{"compound": "ZrCp(NMe2)3 adsorbed on Si(100)-(2×1), with one OH and one H on each dimer, and every OH on the same side of the row", "system": "coverage 0.85 per nm², reacted: ZrC11H24N3 (with H from the surface, on O)", "method": "ωB97M-V//r2SCAN+rVV10", "remark": "not checked against measurements; other products may be lower", "energy of reactive adsorption from the gas phase, negative for exothermic adsorption [eV]": -2.68}